First-principles data

Compound & Space group & Case & Method & Remark & ΔE_sub [eV] \\
\hline
orthorhombic CoTe2 & Pnnm & zinc at the cobalt position (ZnCo), 1-in-8 replacement & MACE-MPA-0 (machine-learned potential) & - & 0.77 \\
orthorhombic SiTi & Cmmm & tantalum at the titanium position (TaTi), 1-in-16 replacement & PBE & - & 0.61 \\
SrAlSi & P-6m2 & Ga substituting for Si, 1 in 8 & r2SCAN & - & -0.14 \\
trigonal BiGeSb3Se7 & P3m1 & titanium at the antimony position (TiSb) (site 2 of 3), 1-in-12 replacement & rVV10 & - & -1.54 \\
TiSnTe4 & P3m1 & Al substituting for Sn, 1 in 4 & PBE+D3(BJ) & - & -0.72 \\
orthorhombic AlGaSrTe4 & I222 & lanthanum at the strontium position (LaSr), 1-in-4 replacement & RPBE & doubtful: it includes the strain energy of another functional's geometry & 0.88 \\
BiS3Sb3Te3 & - & magnesium at the antimony position (MgSb) (site 2 of 3) in a sheet, 1-in-6 replacement & LDA & doubtful: it includes the strain energy of another functional's geometry & -1.20 \\
CsCo2As2 & I4/mmm & Cu substituting for Co, 1 in 10 & r2SCAN & - & 0.86 \\
hexagonal Co3Si & P6_3/mmc & iron at the cobalt position (FeCo), 1-in-18 replacement & PET-OMat-S (machine-learned potential) & - & -0.03 \\
rhombohedral BRh3Sc & R-3m & carbon at the boron position (CB), 1-in-7 replacement & PBEsol & - & 0.87 \\
rhombohedral GeSb2Se2Te2 & R3m & gallium at the germanium position (GaGe), 1-in-4 replacement & rev-vdW-DF2 & - & -0.13 \\
monoclinic As3PTa4 & C2 & antimony at the arsenic position (SbAs) (site 2 of 2), 1-in-12 replacement & PBEsol & doubtful: it includes the strain energy of another functional's geometry & 1.69 \\
InGa2N3 & Cm & Pb substituting for In (site 1 of 2), 1 in 4 & PBEsol & - & 2.28 \\
trigonal Ge6Si5Sn & P31m & phosphorus at the germanium position (PGe) (site 3 of 3), 1-in-18 replacement & PET-MAD-S 1.6 (machine-learned potential) & - & 0.13 \\
rhombohedral CdSeTeZn & R3m & bismuth at the zinc position (BiZn), 1-in-7 replacement & PET-OMat-S+D3(BJ) (machine-learned potential) & - & 1.15 \\
hexagonal Se4TaW & P-6m2 & iodine at the selenium position (ISe) (next to 3 Ta), 1-in-16 replacement & SevenNet-0 (machine-learned potential) & doubtful: it includes the strain energy of another functional's geometry & 0.62 \\
cubic PdSi & P2_13 & arsenic at the silicon position (AsSi), 1-in-16 replacement & r2SCAN & - & 0.32 \\
monoclinic Cd3Cu2O8Sn3 & C2 & aluminum at the tin position (AlSn) (site 2 of 2), 1-in-6 replacement & MACE-MPA-0+D3(BJ) (machine-learned potential) & - & -2.45 \\
rhombohedral Ga2InO6Sc & R3 & cadmium at the indium position (CdIn), 1-in-4 replacement & PBE & - & 2.95 \\
coesite (SiO2) & C2/c & Ga substituting for Si (site 2 of 2), 1 in 8 & PBEsol+D3(BJ) & doubtful: it includes the strain energy of another functional's geometry & 5.71 \\
monoclinic HfSi4TiZr2 & Pm & scandium at the zirconium position (ScZr) (site 1 of 2), 1-in-8 replacement & r2SCAN & - & 0.28 \\
hexagonal Al2BaP2 & P6_3/mmc & selenium at the phosphorus position (SeP), 1-in-12 replacement & PBE & - & -0.38 \\
orthorhombic CuMgP & Pnma & lead at the copper position (PbCu), 1-in-8 replacement & revPBE & doubtful: it includes the strain energy of another functional's geometry & 3.23 \\
monoclinic MgS3Te3Zn5 & Pm & gallium at the zinc position (GaZn) (site 2 of 5), 1-in-10 replacement & PET-OMat-S+D3(BJ) (machine-learned potential) & - & 0.83 \\
monoclinic MnNaO2 & P2/c & lead at the sodium position (PbNa), 1-in-8 replacement & r2SCAN+rVV10 & doubtful: it includes the strain energy of another functional's geometry & 3.53 \\
monoclinic Sb4Se3Te3 & Pm & bromine at the tellurium position (BrTe) (site 1 of 3), 1-in-12 replacement & LDA & doubtful: it includes the strain energy of another functional's geometry & -0.71 \\
CuAlCr4S8 & I-4m2 & Br substituting for S (next to 3 Cr and 1 Cu), 1 in 16 & SevenNet-0 (machine-learned potential) & - & 0.37 \\
hexagonal-diamond Ge & P63/mmc & Al substituting for Ge, 1 in 36 & AM05 & doubtful: it includes the strain energy of another functional's geometry & 0.37 \\
β-Si3N4 & P63/m & In substituting for Si, 1 in 12 & r2SCAN & doubtful & 6.16 \\
trigonal N3Ti2Zr & P-3m1 & niobium at the zirconium position (NbZr), 1-in-4 replacement & PBEsol & - & 1.22 \\
tetragonal Ba2O6RuTi & P4/mmm & niobium at the titanium position (NbTi), 1-in-4 replacement & PBE & doubtful & 0.21 \\
trigonal Hf5S6Se4 & P3m1 & yttrium at the hafnium position (YHf) (site 4 of 5), 1-in-15 replacement & vdW-DF-cx & doubtful: it includes the strain energy of another functional's geometry & 0.21 \\